DFT results

crystal	symmetry	theory	result	experimental value
PbSe (lead monoselenide)	No. 12	DFT (PBE)	energy of formation -0.47 eV/atom	PbSe (Fm-3m): formation enthalpy = -98.5 kJ/mol (298.15 K)
Eu$_{3}$SiO	No. 221	r2SCAN meta-GGA	largest atomic moment 6.65 μB; magnetisation 2.09 T; size of the spin polarisation at Fermi level 99 %; lead of parallel spins over the best other order 36 meV per magnetic atom	-
Sc$_{3}$CoAl$_{3}$Si$_{2}$	No. 189	r2SCAN meta-GGA	shear modulus 92 GPa; Young's modulus 218 GPa	-
ZrCuSi	Pnma	r2SCAN meta-GGA	density 6.56 g/cm³; energy above competing phases -40 meV/atom; cohesive energy 5.46 eV/atom; states at Fermi level 0.39 per eV per atom	-